First-principles data

r2SCAN-L gives tetragonal PtAlIn in P4/nmm (+0.75% uniaxial strain along [100]) a density of electronic states g(E) within roughly 0.2 eV on either side of the Fermi level of 0.390 states/eV per atom, a strain energy Es of 0.272 meV atom⁻¹ and a uniaxial tensile stress (negative in compression) of 0.697 GPa. r²SCAN gives VRh in Cmmm (-0.75% uniaxial strain along [010]) a density of electronic states g(E) within roughly 0.2 eV on either side of the Fermi level of 0.613 states/eV per atom, an average vF of 3.064 10⁵ m/s, a strain energy Es of 0.678 meV atom⁻¹ and a uniaxial tensile stress (negative in compression) of -1.866 GPa. HSEsol+SOC gives rhombohedral Ta2ZnC in R-3m a density of electronic states g(E) within roughly 0.2 eV on either side of the Fermi level of 0.129 states/eV per atom. LDA gives LiNi3C in Pm-3m a density of electronic states g(E) within roughly 0.2 eV on either side of the Fermi level of 1.035 states/eV per atom and a highest spin magnetic moment among all atomic sites of 0.003 Bohr magnetons. PBEsol gives tetragonal ordered NiGe0.5Si0.5 in P4/nmm (+3% biaxial strain in the (001) plane, other dimensions held) (remark: doubtful) a density of electronic states g(E) within roughly 0.2 eV on either side of the Fermi level of 0.328 states/eV per atom and a strain energy Es of 22.50 meV atom⁻¹. PBEsol gives Ti4CoHg3 in P4/mmm (on the lattice of Ti4CoZn3) a density of electronic states g(E) within roughly 0.2 eV on either side of the Fermi level of 1.199 states/eV per atom, a c11 of 279.2 GPa, a c12 of 237.4 GPa, a c13 of 260.6 GPa, a c33 of 279.3 GPa and a c44 of -116.8 GPa. N12-SX gives trigonal Ti3SSe3Te2 in P3m1 a density of electronic states g(E) within roughly 0.2 eV on either side of the Fermi level of 0.221 states/eV per atom. rVV10 gives tetragonal Bi2O2Te in I4/mmm a density of electronic states g(E) within roughly 0.2 eV on either side of the Fermi level of 0.063 states/eV per atom. AM05 predicts that tetragonal LaAgSbF in P4/nmm (-1% uniaxial strain along [001]) has a density of electronic states g(E) within roughly 0.2 eV on either side of the Fermi level of 0.036 states/eV per atom. r²SCAN gives monoclinic Mo5Re in C2/m a density of electronic states g(E) within roughly 0.2 eV on either side of the Fermi level of 0.720 states/eV per atom. MS2 predicts that tetragonal Pd2HfGe2 in I4/mmm (on the lattice of Co2HfGe2) has a density of electronic states g(E) within roughly 0.2 eV on either side of the Fermi level of 0.465 states/eV per atom. r²SCAN gives CNb2 in P-3m1 (on the lattice of CV2) a density of electronic states g(E) within roughly 0.2 eV on either side of the Fermi level of 0.494 states/eV per atom and an average vF of 5.147 10⁵ m/s.